DFT results

## initially bare Si(100), with buckled dimers (p(2×2)), after adding 10.2 Cl per nm², one impact of a neutral 25 eV Kr atom, incident along the normal, aimed at a point 0.1 Å from the highest Si atom, on a line that passes 1.85 Å from Cl 1.0 Å above the top and 0.10 Å from Si at the top, slab at 0 K, depths below the host's highest atom, negative above it
r²SCAN molecular dynamics results
remark: one trajectory, not a mean
nearest-neighbor distance dNN of the projectile at 1.3 fs: 3.83 angstrom
nearest-neighbor distance dNN of the projectile at 9.8 fs: 3.27 angstrom
nearest-neighbor distance dNN of the projectile at 18.5 fs: 2.77 angstrom
nearest-neighbor distance dNN of the projectile at 27.4 fs: 2.40 angstrom
nearest-neighbor distance dNN of the projectile at 37.8 fs: 1.90 angstrom
nearest-neighbor distance dNN of the projectile at 43.2 fs: 1.81 angstrom

## fluorinated m-HfO2(-111) (18.3 F nm⁻²) after 4.6 nm⁻² O → 2 F exchanges, one impact of a neutral 25 eV Ar atom, incident along the normal, aimed at a point 0.1 Å from the highest Hf atom, on a line that passes 1.35 Å from F 1.2 Å above the top and 1.67 Å from F 1.0 Å above the top, slab at 0 K, depths below the host's highest atom, negative above it
r²SCAN molecular dynamics results
remark: one trajectory, not a mean
nearest-neighbor distance dNN of the projectile at 42.8 fs: 2.32 angstrom
nearest-neighbor distance dNN of the projectile at 53.2 fs: 2.83 angstrom
nearest-neighbor distance dNN of the projectile at 64 fs: 3.33 angstrom
nearest-neighbor distance dNN of the projectile at 74.9 fs: 3.90 angstrom

## non-crystalline SiO2 having 1.4 free OH groups per nm² of surface, one impact of a neutral 25 eV Kr atom, incident along the normal, aimed at a point 0.1 Å from the highest Si atom, on a line that passes 1.28 Å from O at the top and 1.96 Å from H 0.1 Å above the top, slab at 0 K, depths below the host's highest atom, negative above it
r²SCAN molecular dynamics results
remark: one trajectory, not a mean; a learned potential made the glass
nearest-neighbor distance dNN of the projectile at 1.3 fs: 3.45 angstrom
nearest-neighbor distance dNN of the projectile at 10.3 fs: 2.83 angstrom
nearest-neighbor distance dNN of the projectile at 19.3 fs: 2.30 angstrom
nearest-neighbor distance dNN of the projectile at 28.3 fs: 2.07 angstrom
nearest-neighbor distance dNN of the projectile at 40.3 fs: 1.77 angstrom
nearest-neighbor distance dNN of the projectile at 80.8 fs: 2.69 angstrom